DFT results

compound, symmetry, case, theory, remark, maximum change in position of a host atom [Å]
ZnBeO2, "P3m1, trigonal", "neutral O vacancy (next to 1 Be), supercell of 36 atoms", DFT-PBE, -, 0.314
SnSi4Ge5, I-4m2, "neutral F interstitial, 30-atom cell", DFT (r2SCAN), -, 0.073
Zn2MgO3, "P21, monoclinic", "neutral O self-interstitial, supercell of 24 atoms", DFT-PBEsol, -, 1.016
AlBAsSb, "R3m, rhombohedral", "neutral As vacancy, supercell of 28 atoms", DFT-PBE, -, 0.472
AlIn5As6, "P3m1, trigonal", "neutral Al self-interstitial, supercell of 36 atoms", DFT (r2SCAN), -, 0.682
Ga5AlP6, Pm, "neutral Ga interstitial, 24-atom cell", DFT-PBEsol, -, 0.178
B20 AlPt, "P213, cubic", "neutral N interstitial, supercell of 32 atoms", DFT-PBE, -, 0.361
MgHfTa2O8, C2, "neutral O vacancy (site 2 of 4), 24-atom cell", DFT-PBE, -, 0.101
Y2TaNbO8, C2, "neutral O interstitial, 24-atom cell", DFT-PBE, -, 0.860
ordered Sn0.25Ge0.25Si0.5O2, "C2, monoclinic", "neutral O vacancy (site 3 of 4), supercell of 24 atoms", DFT-PBEsol, -, 0.483
TiHfN, "Pmn21, orthorhombic", "neutral N self-interstitial, supercell of 24 atoms", DFT-PBE, -, 0.178
MgGeNSb, P3m1, "neutral Ge interstitial, 36-atom cell", DFT-PBEsol, -, 3.707
spinel Mg2SiO4, -, "neutral O vacancy, supercell of 56 atoms", DFT-PBE, -, 0.082
Sr6GaN5, P63/mcm, "neutral Ga interstitial, 24-atom cell", DFT-PBEsol, -, 2.423
tetragonal WSi2, -, "neutral N interstitial, supercell of 27 atoms", DFT-PBEsol, -, 0.220
InZnScO4, "R3m, rhombohedral", "neutral O self-interstitial, supercell of 28 atoms", DFT-PBE, -, 0.814
ordered W0.75Mo0.25S2, "P-6m2, hexagonal", "neutral Cu interstitial, supercell of 48 atoms", PBE+D3(BJ), -, 0.235
Mo3S4SeTe, "Cm, monoclinic", "neutral Te self-interstitial, supercell of 27 atoms", r2SCAN+D3(BJ), -, 1.612
In6ZnGeN8, "P3m1, trigonal", "neutral N vacancy (site 2 of 4), supercell of 32 atoms", DFT-PBE, -, 0.050
C, "Fmmm, orthorhombic", "neutral C self-interstitial, supercell of 24 atoms", rev-vdW-DF2, -, 0.748
rhombohedral Sb, "R-3m, rhombohedral", "neutral H interstitial, supercell of 32 atoms", DFT-PBEsol, -, 0.222
Ru2CoCuAl8, P4/mmm, "neutral N interstitial, 24-atom cell", DFT-PBE, -, 0.237
W2B, I4/mcm, "neutral H interstitial, under -2% of biaxial strain in the (001) plane, 24-atom cell", DFT-PBE, -, 0.049
ordered Cd0.5Zn0.5WO4, "P2, monoclinic", "neutral H interstitial, supercell of 24 atoms", DFT-PBEsol, -, 0.196
GaB2As3, "P3m1, trigonal", "neutral Cu interstitial, supercell of 24 atoms", DFT-PBEsol, -, 0.349
MoZrN2, "P-6m2, hexagonal", "neutral H interstitial, supercell of 32 atoms", DFT (r2SCAN), -, 0.082
SnCs2I6 double perovskite, -, "neutral Sn self-interstitial, supercell of 36 atoms", DFT-PBE, -, 0.658
grattarolaite (Fe3PO7), R3m, "neutral Cu interstitial, 33-atom cell", DFT-PBEsol, not the ground state, 0.236
Mg, "Fm-3m, cubic", "neutral N interstitial, supercell of 27 atoms", DFT-PBEsol, -, 0.071
ReMo2WS8, "Pmm2, orthorhombic", "neutral W self-interstitial, supercell of 24 atoms", PBE+D3(BJ), "doubtful: the cells may differ in a second way, such as a distortion that only some of them made, so their differences needn't come from the stated change", 1.980
Ga3Zr, "C2/m, monoclinic", "neutral H interstitial, supercell of 32 atoms", DFT-PBE, -, 0.125
Ga4TeSe3, P3m1, "neutral Ga interstitial, 32-atom cell", PBE+D3(BJ), "doubtful: the cells may differ in a second way, such as a distortion that only some of them made, so their differences needn't come from the stated change", 1.245